Simulation summary

According to r2SCAN+rVV10, wurtzite Al0.75Sc0.25N with Zn on 8.33% of the cation sites and Zr on 8.33% of the cation sites (stress-free, one quasi-random Al28Sc12Zr4Zn4N48 cell) has a mean Born effective charge of Al (perpendicular to c) of 2.65 e, a mean Born effective charge of Al (along c) of 2.78 e, a mean Born effective charge of Zr (perpendicular to c) of 3.85 e, a mean Born effective charge of Zr (along c) of 4.33 e, a mean Born effective charge of Sc (perpendicular to c) of 3.05 e and a mean Born effective charge of Sc (along c) of 3.34 e.

According to r2SCAN+rVV10, wurtzite Al0.75Sc0.25N with germanium substituted on 6.25% of cation sites and a compensating cation-vacancy concentration of 2.08% of cation sites (stress-free, one quasi-random Al32Sc12Ge3N48 cell) has a mean Born effective charge of Al (perpendicular to c) of 2.62 e, a mean Born effective charge of Al (along c) of 2.72 e, a mean Born effective charge of Sc (perpendicular to c) of 3.00 e, a mean Born effective charge of Sc (along c) of 3.29 e, a mean Born effective charge of Ge (perpendicular to c) of 3.13 e and a mean Born effective charge of Ge (along c) of 3.39 e.

At the r2SCAN+rVV10 level, wurtzite Al0.75Sc0.25N with 2.08% Ca and 2.08% Hf on the cation sublattice (stress-free, one quasi-random Al34Sc12HfCaN48 cell) shows a mean Born effective charge of Al (perpendicular to c) of 2.62 e, a mean Born effective charge of Al (along c) of 2.72 e, a mean Born effective charge of Sc (perpendicular to c) of 2.99 e, a mean Born effective charge of Sc (along c) of 3.27 e, a mean Born effective charge of Ca (perpendicular to c) of 2.17 e and a mean Born effective charge of Ca (along c) of 2.16 e.

According to r2SCAN+rVV10, the wurtzite polymorph of Al0.67Sc0.33N with P substituting for 4.17 of every 100 anions (stress-free, one quasi-random Al32Sc16P2N46 cell) has a mean Born effective charge of Al (perpendicular to c) of 2.66 e, a mean Born effective charge of Al (along c) of 2.71 e, a mean Born effective charge of Sc (perpendicular to c) of 3.00 e, a mean Born effective charge of Sc (along c) of 3.37 e, a mean Born effective charge of N (perpendicular to c) of -2.81 e and a mean Born effective charge of N (along c) of -2.93 e.

According to r2SCAN+rVV10, wurtzite AlN with 4.17% B and 4.17% Lu on the cation sublattice (stress-free, one quasi-random Al44B2Lu2N48 cell) has a mean Born effective charge of Al (perpendicular to c) of 2.55 e, a mean Born effective charge of Al (along c) of 2.70 e, a mean Born effective charge of B (perpendicular to c) of 2.45 e, a mean Born effective charge of B (along c) of 2.30 e, a mean Born effective charge of Lu (perpendicular to c) of 2.80 e and a mean Born effective charge of Lu (along c) of 2.98 e.

At the r2SCAN+rVV10 level, wurtzite AlN with Be on 4.17% of the cation sites and Sn on 4.17% of the cation sites (stress-free, one quasi-random Al44Be2Sn2N48 cell) shows a mean Born effective charge of Al (perpendicular to c) of 2.54 e, a mean Born effective charge of Al (along c) of 2.70 e, a mean Born effective charge of Be (perpendicular to c) of 1.83 e, a mean Born effective charge of Be (along c) of 1.82 e, a mean Born effective charge of Sn (perpendicular to c) of 3.12 e and a mean Born effective charge of Sn (along c) of 3.40 e.

According to r2SCAN+rVV10, w-AlN:(Be,O) with Be substituting 2.08% of cations and O substituting 2.08% of anions (stress-free, one quasi-random Al47BeN47O cell) has a mean Born effective charge of Al (perpendicular to c) of 2.53 e, a mean Born effective charge of Al (along c) of 2.68 e, a mean Born effective charge of Be (perpendicular to c) of 1.70 e, a mean Born effective charge of Be (along c) of 1.93 e, a mean Born effective charge of N (perpendicular to c) of -2.52 e and a mean Born effective charge of N (along c) of -2.67 e.

According to r2SCAN+rVV10, wurtzite-type AlN with lanthanum substituted on 8.33% of the cation sites ((0001) film at +3% biaxial strain, one quasi-random Al44La4N48 cell) has a mean Born effective charge of Al (perpendicular to c) of 2.58 e, a mean Born effective charge of Al (along c) of 2.75 e, a mean Born effective charge of La (perpendicular to c) of 3.78 e, a mean Born effective charge of La (along c) of 3.86 e, a mean Born effective charge of N (perpendicular to c) of -2.68 e and a mean Born effective charge of N (along c) of -2.84 e.